1. beta-Lu₂Si₂O₇: an optimally tuned hybrid (PBE-based, with a spin-orbit correction) calculated band gap indirectness (E_dir − E_g) from the optimally tuned hybrid 0.00 eV
2. Sb₂Si₃S₆ (No. 2): an optimally tuned hybrid (PBE-based, with a spin-orbit correction) calculated band gap indirectness (E_dir − E_g) from the optimally tuned hybrid 0.15 eV
3. post-aragonite CaCO₃: an optimally tuned hybrid (PBE-based) calculated band gap indirectness (E_dir − E_g) from the optimally tuned hybrid 0.15 eV, tuned short-range Hartree–Fock exchange fraction 33.6 %, WF spread Ω for the orbital used to tune the hybrid 1.80 Å²
4. RbPO₃ (No. 63): an optimally tuned hybrid (PBE-based, with a spin-orbit correction) calculated band gap indirectness (E_dir − E_g) from the optimally tuned hybrid 0.00 eV